wurtzite AlN in P63mc, S on N's site next to Ti on Al's site, charge 0, spin 1, about C3v symmetry, nucleus: Al with 4 N at 1.86 to 1.94 Å, 2.72 Å from the atom with the most spin, mean of 3 alike / PBEsol on HSE06 geometries / ²⁷Al quadrupolar coupling constant: 2.64 MHz / spin-up minus spin-down electron count in the atom's Voronoi cell: 0.036 electrons
α-aluminum oxide, substitutional manganese on the aluminum site (Mn$_{\mathrm{Al}}$), charge +1, spin 3/2, about C3 symmetry, nucleus: Al with 6 O at 1.85 to 1.96 Å, 3.28 Å from the atom with the most spin, mean of 3 alike / PBEsol on HSE06 geometries (remark: the sign means little, as η is near 1) / ²⁷Al quadrupolar coupling constant: -1.71 MHz